Formula & Case & Theory & Remark & Migration energy along [1$\bar{1}$0] [eV] & Migration energy along [11$\bar{6}$] [eV] \\
\hline
diffusion of the Al interstitial or interstitialcy along the Σ19 (331)[1-10] symmetric tilt grain boundary in diamond-cubic Si & charge +1 & HSE06 & not checked against measurements; no finite-size charge correction & 0.71 & 1.93 \\